According to HSE06 hybrid DFT, a V_Ga (q = 0) center in tetragonal AlAu2GaY (P4/nmm) (30-atom simulation cell) has a density of states within about 0.4 eV of the Fermi level of 0.374 states/eV per atom.
According to MVS, a Pb_Mn center in β-MnNi (1 of 16 replaced) has a density of states within about 0.4 eV of the Fermi level of 0.504 states/eV per atom, a spin polarisation near the Fermi level of -40.16 %, a net spin moment of the cell of 70.73 μB and a largest spin moment on one atom of 3.834 μB.
At the r2SCAN+SOC level, monoclinic LaMg9Sc2 (C2/m) shows a density of states within about 0.4 eV of the Fermi level of 0.832 states/eV per atom.
At the MN12-SX level, cubic ordered In0.75Ga0.25P (Pm-3m) (remark: doubtful: the k-mesh, or the interpolation on it, may be too coarse) shows a density of states within about 0.4 eV of the Fermi level of 0.430 states/eV per atom.
According to r2SCAN meta-GGA, trigonal Pd7Pt2 (P-31m) has a density of states within about 0.4 eV of the Fermi level of 1.629 states/eV per atom.
According to DFT (PBEsol), a Zn_Pd center (11-fold site) in tetragonal AsPd5V (P4/mmm) (1 of 20 replaced) has a density of states within about 0.4 eV of the Fermi level of 0.809 states/eV per atom, a spin polarisation near the Fermi level of 56.27 %, a net spin moment of the cell of 7.369 μB and a largest spin moment on one atom of 1.638 μB.
According to r2SCAN meta-GGA, a V_Ga (q = 0) center in tetragonal GaIn2Zr (I4/mmm) (36-atom simulation cell) has a density of states within about 0.4 eV of the Fermi level of 0.385 states/eV per atom.
At the HSE06 hybrid DFT level, a Ba_Sr center in monoclinic Pd3Sr2 (C2/c) (1 of 12 replaced) shows a density of states within about 0.4 eV of the Fermi level of 0.215 states/eV per atom.